DFT results

| compound | space group | method | result |
|---|---|---|---|
| Ga2InN3 | Cmc21, #36 | r2SCAN meta-GGA | second-order elastic constant C44 81.9 GPa; second-order elastic constant C55 78.9 GPa; second-order elastic constant C66 89.5 GPa |
| TaVMn | Imma | r2SCAN meta-GGA | second-order elastic constant C11 329 GPa; second-order elastic constant C12 105 GPa; second-order elastic constant C13 153 GPa; second-order elastic constant C22 361 GPa; second-order elastic constant C23 95.1 GPa; second-order elastic constant C33 308 GPa |
| AgPd(CO3)2 | P-1 | r2SCAN meta-GGA | second-order elastic constant C45 0.4 GPa; second-order elastic constant C46 -1.4 GPa; second-order elastic constant C56 -11.2 GPa |
| Ca2LaSe4Y | P2/m, #10 | r2SCAN+rVV10 | second-order elastic constant C11 116 GPa; second-order elastic constant C12 33.4 GPa; second-order elastic constant C13 48.4 GPa; second-order elastic constant C22 116 GPa; second-order elastic constant C23 48.3 GPa; second-order elastic constant C33 100 GPa |
| Fe3S | I-4, #82 | r2SCAN meta-GGA | second-order elastic constant C11 200 GPa; second-order elastic constant C12 150 GPa; second-order elastic constant C13 111 GPa; second-order elastic constant C33 146 GPa; second-order elastic constant C44 37.2 GPa; second-order elastic constant C66 56.1 GPa |
| C9H10N3O9Sm | P-1, #2 | r2SCAN+rVV10 | second-order elastic constant C44 12.1 GPa; second-order elastic constant C55 13.3 GPa; second-order elastic constant C66 16.7 GPa; second-order elastic constant C14 4.5 GPa; second-order elastic constant C15 -5.6 GPa; second-order elastic constant C16 12.6 GPa |
| AgS4Te2 | C2/m, #12 | r2SCAN+rVV10 | second-order elastic constant C46 3.5 GPa |
| As4Ni2Pd2Ti3 | Pm, #6 | r2SCAN meta-GGA | second-order elastic constant C46 -1.1 GPa |